{"formula": "RbGaP4O12", "sg": "C2/m", "xc": "r2SCAN", "energy above hull [meV/atom]": 0.0, "cohesive energy [eV/atom]": 5.19, "density [g/cm³]": 2.95}